Computed values

MnCoNi [I4mm] was studied in PET-OMat-S (machine-learned potential), where its shear modulus (Hill average) equals 108.2 GPa, its Young's modulus (Hill average) equals 235.3 GPa, its elastic constant C11 equals 264.9 GPa, its elastic constant C12 equals -54.34 GPa, its elastic constant C13 equals 62.72 GPa and its elastic constant C33 equals 188.3 GPa.

Co2Cu2AlGaAs2 [Pm] (1 + 1 superlattice) was studied in SevenNet-l3i5 (machine-learned potential) (remark: doubtful: it relaxed to a cell whose proportions differ from the given one's by over 8%), where its shear modulus (Hill average) equals 29.34 GPa, its Young's modulus (Hill average) equals 81.22 GPa and its highest zone-centre vibration of the computed cell equals 317.1 cm⁻¹.

Within PET-OMat-S (machine-learned potential), AgYTe2 [I-42d] is found to have a shear modulus (Hill average) of 4.45 GPa, a Young's modulus (Hill average) of 12.79 GPa, an elastic constant C11 of 36.54 GPa, an elastic constant C12 of 30.04 GPa, an elastic constant C13 of 32.55 GPa and an elastic constant C33 of 41.94 GPa.

Within PET-OMat-S (machine-learned potential), Co6AgIr [#164] (SL with (m, n) = (2, 2)) is found to have a shear modulus (Hill average) of 64.06 GPa, a Young's modulus (Hill average) of 170.5 GPa, a Poisson's ratio (Hill average) of 0.331, a longitudinal speed of sound in a polycrystal of 4.788 km/s, a transverse speed of sound in a polycrystal of 2.406 km/s and an elastic Debye temperature of 348.4 K.

Within PET-MAD-S 1.6 (machine-learned potential), TiSnSi2Ge4 [P2221] (2 + 2 superlattice) is found to have a shear modulus (Hill average) of 20.72 GPa and a Young's modulus (Hill average) of 56.21 GPa.

HfTiWMoSi4 [#6] (SL with (m, n) = (2, 2)) was studied in PET-MAD-S 1.6 (machine-learned potential) (remark: doubtful: it relaxed to a cell whose proportions differ from the given one's by over 8%), where its shear modulus (Hill average) equals 68.42 GPa, its Young's modulus (Hill average) equals 180.3 GPa, its Poisson's ratio (Hill average) equals 0.318, its longitudinal speed of sound in a polycrystal equals 5.556 km/s, its transverse speed of sound in a polycrystal equals 2.872 km/s and its elastic Debye temperature equals 384.1 K.

Within MACE-MPA-0 (machine-learned potential), Ta4MoWCo2 [#129] (SL with (m, n) = (2, 2)) is found to have a shear modulus (Hill average) of 87.80 GPa, a Young's modulus (Hill average) of 235.4 GPa, a Poisson's ratio (Hill average) of 0.341, a longitudinal speed of sound in a polycrystal of 4.938 km/s, a transverse speed of sound in a polycrystal of 2.427 km/s and an elastic Debye temperature of 324.6 K.

Within MACE-MPA-0 (machine-learned potential), CoPt2Cu3 [#156] is found to have a shear modulus (Hill average) of 70.54 GPa, a Young's modulus (Hill average) of 187.5 GPa, an elastic constant C11 of 311.1 GPa, an elastic constant C12 of 138.5 GPa, an elastic constant C13 of 113.2 GPa and an elastic constant C33 of 297.9 GPa.

Cd4TeSSe2 [#156] (SL with (m, n) = (1, 1)) was studied in Stillinger-Weber (force field), where its shear modulus (Hill average) equals 28.34 GPa, its Young's modulus (Hill average) equals 71.72 GPa, its elastic constant C11 equals 87.91 GPa, its elastic constant C12 equals 32.30 GPa, its elastic constant C13 equals 30.04 GPa and its elastic constant C33 equals 97.93 GPa.

Na6ZnAlSn [#12] (SL with (m, n) = (2, 2)) was studied in SevenNet-l3i5 (machine-learned potential), where its shear modulus (Hill average) equals 3.53 GPa, its Young's modulus (Hill average) equals 9.88 GPa, its Poisson's ratio (Hill average) equals 0.401, its longitudinal speed of sound in a polycrystal equals 3.065 km/s, its transverse speed of sound in a polycrystal equals 1.246 km/s and its elastic Debye temperature equals 137.8 K.

Ge2NbSiC2Sn2 [P3m1] (1 + 1 superlattice) was studied in PET-MAD-S 1.6 (machine-learned potential), where its shear modulus (Hill average) equals 39.33 GPa, its Young's modulus (Hill average) equals 103.2 GPa, its elastic constant C11 equals 137.2 GPa, its elastic constant C12 equals 42.82 GPa, its elastic constant C13 equals 75.46 GPa and its elastic constant C33 equals 191.7 GPa.

Cd2ZnSe2Te [#44] was studied in SevenNet-0 (machine-learned potential), where its shear modulus (Hill average) equals 13.20 GPa, its Young's modulus (Hill average) equals 35.92 GPa, its highest zone-centre vibration of the computed cell equals 182.7 cm⁻¹, its Poisson's ratio (Hill average) equals 0.361, its longitudinal speed of sound in a polycrystal equals 3.363 km/s and its transverse speed of sound in a polycrystal equals 1.570 km/s.

Within DFT-PBEsol, Cd2SiGeN4 [#156] (SL with (m, n) = (1, 1)) is found to have a shear modulus (Hill average) of 55.65 GPa, a Young's modulus (Hill average) of 147.3 GPa, an elastic constant C11 of 194.6 GPa, an elastic constant C12 of 95.58 GPa, an elastic constant C13 of 87.38 GPa and an elastic constant C33 of 354.0 GPa.

Within PET-OMat-S (machine-learned potential), MnCo3 [#25] is found to have a shear modulus (Hill average) of 103.2 GPa, a Young's modulus (Hill average) of 249.9 GPa and a highest zone-centre vibration of the computed cell of 250.8 cm⁻¹.

Within PET-MAD-S 1.6 (machine-learned potential), In4AlGaAs4Sb2 [#156] (SL with (m, n) = (1, 1)) is found to have a shear modulus (Hill average) of 25.63 GPa, a Young's modulus (Hill average) of 66.22 GPa, an elastic constant C11 of 93.01 GPa, an elastic constant C12 of 36.11 GPa, an elastic constant C13 of 29.65 GPa and an elastic constant C33 of 100.3 GPa.

Within MACE-MPA-0+D3(BJ) (machine-learned potential), MgZnCd2Se4 [#6] (SL with (m, n) = (1, 1)) is found to have a shear modulus (Hill average) of 15.01 GPa and a Young's modulus (Hill average) of 40.87 GPa.